DFT results

clean (0001) facet of Ru, reaction Ti(NMe2)4 → Ti(NMe2)3* + NMe2* (Ti(NMe2)4 = tetrakis(dimethylamido)titanium) at a full inhibitor layer of bis(dimethylamino)dimethylsilane (bound by SiMe2(NMe2)2 → SiC6H17N2* + ½ H2; 1.9 per nm²), less one molecule per cell,, 1.57 nm² cell
functional: r2SCAN+rVV10
remark: the inhibitors move aside, over an unknown barrier
Ti–N distance between the reacting atoms in the transition state: 2.49 Å
Ti–Ru distance between the reacting atoms in the transition state: 2.57 Å
N–Ru distance between the reacting atoms in the transition state: 2.20 Å